[PBEsol on r²SCAN geometries] Mo₂C (space group Pbcn), chromium replacing molybdenum (Cr_Mo): magnetic moment on the Cr atom = 0 Bohr magnetons
[optB86b-vdW on r²SCAN geometries] TiB₂ (space group P6/mmm), vacancy-assisted chromium migration, occupying the Ti lattice site, associated with a missing Ti atom: Cr magnetic moment at the saddle point = 0 Bohr magnetons